Computed values

SrBa$_{5}$Te$_{2}$Se$_{4}$ in No. 12 / r2SCAN / lowest optical phonon at the zone centre (negative if imaginary) 50.16 cm⁻¹